First-principles data

At the r²SCAN+D3(BJ) level, ClFH4Na6 [C2/m, monoclinic] (remark: without LO-TO splitting) shows a highest zone-center phonon of 915 cm⁻¹.
According to PET-OMat-S (machine-learned potential), ScRh4Al3 [Pmmm] (remark: without LO-TO splitting) has a highest zone-center phonon of 329 cm⁻¹.